Simulation summary

[r2SCAN+rVV10] Ba4Hf3O10 (I4/mmm): density = 7.94 g/cm³, energy above the convex hull of competing phases = 0 meV atom⁻¹, E_coh = 7.01 eV/atom
[DFT-r2SCAN] Bi3IrO7 (Cmcm): density = 10.03 g/cm³, energy above the convex hull of competing phases = 32 meV atom⁻¹, E_coh = 4.22 eV/atom, DOS at EF = 0.26 per eV per atom
[r2SCAN+rVV10] Pr2N (R-3m): density = 6.56 g/cm³, energy above the convex hull of competing phases = 43 meV atom⁻¹, DOS at EF = 0.37 per eV per atom
[r2SCAN+rVV10] Ag2GaBSe4 (P1), spin-restricted: density = 5.92 g/cm³, E_coh = 3.63 eV/atom
[DFT-r2SCAN] Sc5TiN6 (C2/m): density = 4.50 g/cm³, energy above the convex hull of competing phases = -3 meV atom⁻¹, E_coh = 6.60 eV/atom, DOS at EF = 0.14 per eV per atom
[DFT-r2SCAN] CeRuAsN (P4/nmm): density = 7.99 g/cm³, energy above the convex hull of competing phases = -106 meV atom⁻¹, E_coh = 5.65 eV/atom, DOS at EF = 0.32 per eV per atom
[DFT-r2SCAN] Gd3CdAlS7 (P63): density = 5.32 g/cm³, energy above the convex hull of competing phases = 46 meV atom⁻¹, E_coh = 4.96 eV/atom
[DFT-r2SCAN] Hf6CO (P-31c): density = 12.94 g/cm³, energy above the convex hull of competing phases = 43 meV atom⁻¹, E_coh = 7.13 eV/atom, DOS at EF = 0.23 per eV per atom
[DFT-r2SCAN] UFe2SiC (Cmcm): density = 9.50 g/cm³, energy above the convex hull of competing phases = -16 meV atom⁻¹, E_coh = 5.72 eV/atom, DOS at EF = 0.66 per eV per atom
[DFT-r2SCAN] Hf2MnIr (Fm-3m): density = 15.22 g/cm³, E_coh = 6.38 eV/atom, DOS at EF = 0.14 per eV per atom
[DFT-r2SCAN] Y3BiS6 (P21/m): density = 4.94 g/cm³, energy above the convex hull of competing phases = 27 meV atom⁻¹, E_coh = 5.12 eV/atom
[r2SCAN+U] Ba5SrLa2Fe4O15 (Cc): density = 5.88 g/cm³, energy above the convex hull of competing phases = -13 meV atom⁻¹
[DFT-r2SCAN] AuGe15Te8Se8 (P1): density = 5.81 g/cm³, energy above the convex hull of competing phases = 78 meV atom⁻¹, E_coh = 3.20 eV/atom, DOS at EF = 0.20 per eV per atom
[r2SCAN+D4] LiYI4 (P2/m): density = 4.41 g/cm³, energy above the convex hull of competing phases = 14 meV atom⁻¹
[DFT-r2SCAN] ZnMoO4 (P-1): density = 4.34 g/cm³, energy above the convex hull of competing phases = -24 meV atom⁻¹, E_coh = 5.06 eV/atom; vs experiment: density = 4.34 g/cm³
[r2SCANh] Sr7Mg16PdP16 (Cm), spin-restricted: density = 2.89 g/cm³
[DFT-r2SCAN] YAu2Si2 (I4/mmm): density = 9.75 g/cm³, energy above the convex hull of competing phases = 7 meV atom⁻¹, E_coh = 4.64 eV/atom, DOS at EF = 0.23 per eV per atom
[DFT-r2SCAN] In7V8WO28 (C2): density = 5.25 g/cm³, energy above the convex hull of competing phases = 70 meV atom⁻¹, E_coh = 5.46 eV/atom, DOS at EF = 0.12 per eV per atom
[DFT-r2SCAN] ZrTa2N4 (Cmcm): density = 10.80 g/cm³, energy above the convex hull of competing phases = 34 meV atom⁻¹, E_coh = 7.24 eV/atom, DOS at EF = 0.43 per eV per atom
[DFT-HSE06] Hg8Cd7SnO16 (C2/m): density = 8.72 g/cm³, energy above the convex hull of competing phases = 44 meV atom⁻¹
[r2SCAN+rVV10] TiTaOs2 (Fm-3m): density = 16.67 g/cm³, energy above the convex hull of competing phases = 32 meV atom⁻¹, E_coh = 8.18 eV/atom, DOS at EF = 0.70 per eV per atom
[DFT-r2SCAN] Ti8Os8P8H (Pm), spin-restricted: density = 10.68 g/cm³, E_coh = 6.12 eV/atom, DOS at EF = 0.581 per eV per atom
[DFT-PBEsol] BaBi2O6 (P-31m): density = 6.94 g/cm³, energy above the convex hull of competing phases = -2 meV atom⁻¹
[DFT-r2SCAN] Zr21Ta14C35O (R3), spin-restricted: density = 9.46 g/cm³, E_coh = 7.95 eV/atom, DOS at EF = 0.234 per eV per atom